Simulation summary

MACE-MPA-0 (machine-learned potential) predicts that InB2N2P in P3m1, no. 156 has a wavenumber of the lowest-lying optical phonon at the Brillouin zone centre (negative if imaginary) of 86.13 cm^-1.